DFT results

* free-standing Hf₀.₅Zr₀.₅O₂ slab (parent phase: monoclinic P21/c, orientation: (110), cation layers: 8), Hf planes alternating with Zr planes, NH₃ coverage: 3 per 38 Å² cell on each face: PBEsol on r²SCAN+rVV10 geometries (remark: not checked against measurements; some molecules are loosely bound and turn easily; sensitive to the arrangement of H) magnitude of the vacuum potential step across the slab 0.04 eV
* freestanding ZrO₂ membrane with (111) faces and 5 cation layers, derived from the centrosymmetric Pbcn polymorph, Miller indices referred to a 5.0 × 5.6 × 5.2 Å cell, 1 HF adsorbed per 48 Å² surface cell on each side: r²SCAN on r²SCAN+rVV10 geometries (remark: not checked against measurements; the Pbcn crystal isn't quite a minimum; it may have no barrier to the lower form; sensitive to the arrangement of H; only metastable) magnitude of the vacuum potential step across the slab 0.55 eV